DFT results

Calculations on diamond-structure Ge (Fd-3m) in which Mg replaces 0.781% of the atoms (N_Mg = 3.4×10²⁰ cm⁻³) (periodically doped with neutral impurities, r2SCAN cell parameters from before doping) with DFT (r2SCAN) (remark: not checked against measurements) yield a computed lattice-strain contribution to the doping-induced band gap change of -0.011 eV.
Calculations on GaSb (F-43m) with C on 1.56% of the Ga sites (2.7×10²⁰ cm⁻³) (periodic array of neutral dopants, at the undoped r2SCAN+rVV10 lattice) with DFT (r2SCAN) (remark: not checked against measurements) yield a computed lattice-strain contribution to the doping-induced band gap change of 0.047 eV.